Calculated properties

| formula | system | functional | remark | Zr 3d5/2 core-level shift with respect to the substrate line [eV] | initial-state contribution to the Zr 3d5/2 core-level shift relative to the substrate peak [eV] | screening component of the substrate-referenced zirconium 3d5/2 binding-energy shift [eV] |
|---|---|---|---|---|---|---|
| hydroxylated (-111) surface of monoclinic ZrO2 with 4.5 bridging OH groups per nm² | surface Zr atom (bonded to 6 O, and to N of the adsorbate; 1.3 Å below the adsorbate-free surface's top heavy atom) beside intact adsorbed BuNH2, 0.75 nm⁻² coverage | r2SCAN ΔSCF on r2SCAN+rVV10 geometries | its lab check passed, but had no case like this; a bond of the surface opens; less sure for a transition metal in a compound | 0.20 | 0.15 | 0.05 |